DFT results

tetragonal Li6Si2O7 (P-421m, tetragonal) by G0W0@r2SCAN, before the exciton → computed E_g (G0W0, no excitonic correction) 8.40 eV
triclinic Co2P3O10 (P-1, triclinic) by r2SCAN+U+rVV10 → G 24 GPa, Young's modulus (Y) 62 GPa
tetragonal VOF2 (I4cm, tetragonal) by HSE → computed E_gap 3.98 eV
HfTi2O6 (C2/m) by r2SCAN+U → total magnetic moment per atom 0.00 μB/atom
HfCuSi2 (P4/nmm) by r²SCAN → total magnetic moment per atom 0.00 μB/atom
CuZnP2O7 (C2) by r2SCAN+U → total magnetic moment per atom 0.00 μB/atom
tetragonal RhPdP (P4/nmm, tetragonal) by r²SCAN → average volume per atom 14.4 Å^3/atom
hexagonal Zr2Mn3Ni (P63/mmc, hexagonal) by r²SCAN → G 77 GPa, Young's modulus (Y) 187 GPa
trigonal BaCd2P2 (P-3m1, trigonal) by r2SCAN+rVV10 → incompressibility 59 GPa
Tl2SnSb2Se6 (P-3) by HSE → computed lowest direct bandgap 1.33 eV
Li3BiO4 (P2/c) by r²SCAN → formation energy per atom -1.67 eV atom⁻¹
monoclinic Sr3VO6 (Cm, monoclinic) by HSE → formation energy per atom -2.69 eV atom⁻¹
hexagonal TaNiP (P-62m, hexagonal) by r²SCAN → average volume per atom 12.8 Å^3/atom
monoclinic Na3AlH6 (P21/c, monoclinic) by r²SCAN → incompressibility 33 GPa
cubic Pb7SnTe8 (Fm-3m, cubic) by r2SCAN+rVV10 (remark: without spin-orbit coupling) → computed E_gap 0.59 eV
orthorhombic Ca7Ge3N2 (Cmmm, orthorhombic) by r²SCAN → G 39 GPa, Young's modulus (Y) 94 GPa
orthorhombic CdPuO4 (Cmmm, orthorhombic) by r²SCAN → maximum local magnetic moment 1.94 Bohr magnetons, J_s 0.00 T, energy of the lowest non-ferromagnetic order relative to the ferromagnetic state -2 meV per magnetic atom
monoclinic LaMo2O6 (P21, monoclinic) by r2SCAN+U → formation energy per atom -2.53 eV atom⁻¹
orthorhombic RbKS(100) (Pnma, orthorhombic) by r²SCAN → E_surf 0.27 J m-2
berndtite (SnS2) (P-3m1, trigonal) by r2SCAN+rVV10 → average volume per atom 23.1 Å^3/atom
orthorhombic Sc3Ag4Al4(107) (Immm, orthorhombic) by r²SCAN → work function 3.95 eV
orthorhombic Ti2TaSn(110) (Cmcm, orthorhombic) by r²SCAN → work function 4.11 eV
Ca2NbO4 (Pbam) by r²SCAN → ρ 4.38 g/cc, decomposition energy (negative if stable) 75 meV/atom
trigonal ScRh3Al2 (P-3m1, trigonal) by r²SCAN → average volume per atom 14.2 Å^3/atom